Calculated properties

Within transition-state theory on rev-vdW-DF2//r2SCAN+rVV10, the reaction [C4H9S]* + Si(OH)(OtBu)3 → OH* + [C4H9S]Si(OtBu)3 (Si(OH)(OtBu)3 = tris(tert-butoxy)(hydroxy)silane) at a full inhibitor layer of butanethiol (bound by BuSH → C4H9S* + ½ H2; 5.9 per nm²), less one molecule per cell, on pristine Mo(110) (1.54 nm² surface unit cell, gas-phase pressure of 10 Pa) (remark: not checked against measurements; a surface atom is drawn up, over an unknown barrier; from a constrained structure, not a true saddle; the final products' energy is unknown; with estimated vibrations) is found to have a log10 of the net rate per site in s⁻¹, ignoring competing reactions (150 °C) of -89.2, a log10 of the net rate per site in s⁻¹, ignoring competing reactions (250 °C) of -72.9 and a log10 of the net rate per site in s⁻¹, ignoring competing reactions (350 °C) of -61.7.
The reaction HfCp2Me2 → Hf(C5H5)Me2* + C5H5* (HfCp2Me2 = bis(cyclopentadienyl)dimethylhafnium) at a full inhibitor layer of bis(dimethylamino)dimethylsilane (bound by SiMe2(NMe2)2 → SiC6H17N2* + ½ H2; 1.9 per nm²), less one molecule per cell, on pristine Ru(0001) (1.57 nm² surface unit cell, gas-phase pressure of 10 Pa) was studied in transition-state theory on r2SCAN+rVV10 (remark: not checked against measurements; a product has no bond to the surface, and might desorb; an unconfirmed saddle; the product can fall back, so it assumes a further step that takes 1 s; with estimated vibrations), where its log10 of the net rate per site in s⁻¹, ignoring competing reactions (150 °C) equals -11.5, its log10 of the net rate per site in s⁻¹, ignoring competing reactions (250 °C) equals -9.1 and its log10 of the net rate per site in s⁻¹, ignoring competing reactions (350 °C) equals -9.5.
Within transition-state theory on r2SCAN+rVV10, the reaction O-H* + InMe3 → O-InMe2* + CH4 (InMe3 = trimethylindium) at a full inhibitor layer of (dimethylamino)trimethylsilane (bound by SiMe3(NMe2) + H* → SiC3H9* + C2H7N; 2.5 per nm²), less one molecule per cell, on amorphous HfO2 with 6.7 OH per nm² (1.19 nm² cell, gas at 10 Pa) (remark: not checked against measurements; one patch of a glass that a learned potential made; with estimated vibrations) is found to have a log10 of the net rate per site in s⁻¹, ignoring competing reactions (150 °C) of 2.0, a log10 of the net rate per site in s⁻¹, ignoring competing reactions (250 °C) of 1.1 and a log10 of the net rate per site in s⁻¹, ignoring competing reactions (350 °C) of 0.5.
The reaction [C6H5N]H* + Mn(iPr-amd)2 → [C6H5N]Mn(iPr-amd)* + HiPr-amd (Mn(iPr-amd)2 = bis(N,N'-diisopropylacetamidinato)manganese) at a full inhibitor layer of aniline (bound by aniline → C6H6N* + ½ H2; 4.5 per nm²) on TiN (100), bare (1.78 nm² surface unit cell, gas-phase pressure of 10 Pa) was studied in transition-state theory on r2SCAN+rVV10 (remark: not checked against measurements; a structure isn't fully relaxed; from a constrained structure, not a true saddle; the final products' energy is unknown; with estimated vibrations), where its log10 of the net rate per site in s⁻¹, ignoring competing reactions (150 °C) equals -56.7, its log10 of the net rate per site in s⁻¹, ignoring competing reactions (250 °C) equals -46.8 and its log10 of the net rate per site in s⁻¹, ignoring competing reactions (350 °C) equals -40.0.
Within transition-state theory on r2SCAN+rVV10, the reaction SiH3(NiPr2) → SiH3* + NiPr2* (SiH3(NiPr2) = (diisopropylamino)silane) at a full inhibitor layer of butanethiol (bound by BuSH → C4H9S* + ½ H2; 6.1 per nm²), less one molecule per cell, on pristine W(110) (1.48 nm² surface unit cell, gas-phase pressure of 10 Pa) (remark: not checked against measurements; from a constrained structure, not a true saddle; the final products' energy is unknown; the reference layer relaxed to a lower form; with estimated vibrations) is found to have a log10 of the net rate per site in s⁻¹, ignoring competing reactions (150 °C) of -43.0, a log10 of the net rate per site in s⁻¹, ignoring competing reactions (250 °C) of -35.1 and a log10 of the net rate per site in s⁻¹, ignoring competing reactions (350 °C) of -29.7.
The reaction HfCpCl3 → C5H4Cl3Hf* + H* (by C-H scission, on the surface's metal atoms; HfCpCl3 = trichloro(cyclopentadienyl)hafnium) on bare cubic TaN(100), distorted (1.54 nm² cell, gas at 10 Pa) was studied in transition-state theory on optB88-vdW//r2SCAN+rVV10 (remark: r2SCAN+rVV10 missed its lab check on sticking probabilities; a structure isn't fully relaxed; its electronic state is in doubt; the ideal slab's distortion is peculiar to this cell; with estimated vibrations), where its log10 of the net rate per site in s⁻¹, ignoring competing reactions (150 °C) equals 0.3, its log10 of the net rate per site in s⁻¹, ignoring competing reactions (250 °C) equals 2.6, its log10 of the net rate per site in s⁻¹, ignoring competing reactions (350 °C) equals 3.8 and its log10 of the net rate per site in s⁻¹, ignoring competing reactions (450 °C) equals 4.0.
Within transition-state theory on rev-vdW-DF2//r2SCAN+rVV10, the reaction [C4H9S]* + HfCl4 → Cl* + [C4H9S]HfCl3 at a full inhibitor layer of butanethiol (bound by BuSH + OH* → C4H9S* + H2O; 5.7 per nm²), less one molecule per cell, on wurtzite CoO(0001) with 5.7 bridging OH per nm² (a model of cobalt's native oxide) (1.40 nm² cell, gas at 10 Pa) (remark: not checked against measurements; from a constrained structure, not a true saddle; the constraint may raise the top; the products lie above the transition state; this method nearly closes the oxide's gap; with estimated vibrations) is found to have a log10 of the net rate per site in s⁻¹, ignoring competing reactions (150 °C) of -10.4, a log10 of the net rate per site in s⁻¹, ignoring competing reactions (250 °C) of -8.6 and a log10 of the net rate per site in s⁻¹, ignoring competing reactions (350 °C) of -7.4.
The reaction HfCl4 → HfCl3* + Cl* at a full inhibitor layer of 1,3-diisopropylimidazol-2-ylidene (bound by IiPr → IiPr*; 1.3 per nm²), less one molecule per cell, on pristine Cu(111) (1.48 nm² surface unit cell, gas-phase pressure of 10 Pa) was studied in transition-state theory on optB88-vdW//r2SCAN+rVV10 (remark: not checked against measurements; the product can fall back, so it assumes a further step that takes 1 s; with estimated vibrations), where its log10 of the net rate per site in s⁻¹, ignoring competing reactions (150 °C) equals -1.1, its log10 of the net rate per site in s⁻¹, ignoring competing reactions (250 °C) equals -2.1 and its log10 of the net rate per site in s⁻¹, ignoring competing reactions (350 °C) equals -3.6.
Within transition-state theory on r2SCAN+rVV10, the reaction O-H* + Hf(NMe2)4 → O-Hf(NMe2)3* + HNMe2 (Hf(NMe2)4 = tetrakis(dimethylamido)hafnium) at a full inhibitor layer of butanethiol (bound by BuSH + OH* → C4H9S* + H2O; 3.8 per nm²), less one molecule per cell, on amorphous RuO₂ film on Ru(0001) bearing 3.8 OH/nm² (model of the native oxide on Ru) (1.57 nm² surface unit cell, gas-phase pressure of 10 Pa) (remark: not checked against measurements; an unconfirmed saddle; its electronic state is in doubt; one patch of a glass that a learned potential made; the reference layer relaxed to a lower form; the separated products may be too high; with estimated vibrations) is found to have a log10 of the net rate per site in s⁻¹, ignoring competing reactions (150 °C) of -7.9, a log10 of the net rate per site in s⁻¹, ignoring competing reactions (250 °C) of -7.4 and a log10 of the net rate per site in s⁻¹, ignoring competing reactions (350 °C) of -7.1.
Within transition-state theory on r2SCAN+rVV10, the reaction O-H* + TiCl4 → O-TiCl3* + HCl at a full inhibitor layer of acetylacetone (enol) (bound by Hacac + OH* → C5H7O2* + H2O; 2.0 per nm²), less one molecule per cell, on amorphous TiO₂ with 4.1 OH per 100 Å² of surface (1.46 nm² surface unit cell, gas-phase pressure of 10 Pa) (remark: not checked against measurements; one patch of a glass that a learned potential made; with estimated vibrations) is found to have a log10 of the net rate per site in s⁻¹, ignoring competing reactions (150 °C) of 4.1, a log10 of the net rate per site in s⁻¹, ignoring competing reactions (250 °C) of 3.6 and a log10 of the net rate per site in s⁻¹, ignoring competing reactions (350 °C) of 3.0.
The reaction C8H18O3P* + H2O → OctPO3H2 + OH* at a full inhibitor layer of octylphosphonic acid (bound by OctPO3H2 + NH2* → PC8H18O3* + NH3; 4.3 per nm²) on NH₂/NH-terminated amorphous Si₃N₄ (4.3 NH₂/nm², 4.3 NH/nm²) (1.16 nm² surface unit cell, gas-phase pressure of 10 Pa) was studied in transition-state theory on optB88-vdW//r2SCAN+rVV10 (remark: r2SCAN+rVV10 missed its lab check on layers' densities and losses; its edge-sharing tetrahedra may be unusually reactive; one patch of a glass that a learned potential made; the slab has a lower form), where its log10 of the net rate per site in s⁻¹, ignoring competing reactions (150 °C) equals -18.1, its log10 of the net rate per site in s⁻¹, ignoring competing reactions (250 °C) equals -12.5, its log10 of the net rate per site in s⁻¹, ignoring competing reactions (350 °C) equals -8.8 and its log10 of the net rate per site in s⁻¹, ignoring competing reactions (450 °C) equals -6.2.
The reaction O-H* + RuO4 → O-RuO3(OH)* at a full inhibitor layer of (dimethylamino)dimethyl(octyl)silane (bound by SiMe2(nOct)(NMe2) + H* → SiC10H23* + C2H7N; 2.8 per nm²), less one molecule per cell, on amorphous SiO₂ with 4.1 OH per 100 Å² of surface (1.45 nm² surface unit cell, gas-phase pressure of 10 Pa) was studied in transition-state theory on HSE06-D3(BJ)//r2SCAN+rVV10 (remark: not checked against measurements; an unconfirmed saddle; its electronic state is in doubt; one patch of a glass that a learned potential made; the product can fall back, so it assumes a further step that takes 1 s; the reference layer relaxed to a lower form; the slab has a lower form; with estimated vibrations), where its log10 of the net rate per site in s⁻¹, ignoring competing reactions (150 °C) equals -23.7, its log10 of the net rate per site in s⁻¹, ignoring competing reactions (250 °C) equals -21.5 and its log10 of the net rate per site in s⁻¹, ignoring competing reactions (350 °C) equals -20.0.